Calculated properties

MACE-MPA-0 (machine-learned potential) run on Sc10Sb3As5Te2 [Amm2, orthorhombic] finished: volume = 23.2 Å³ per atom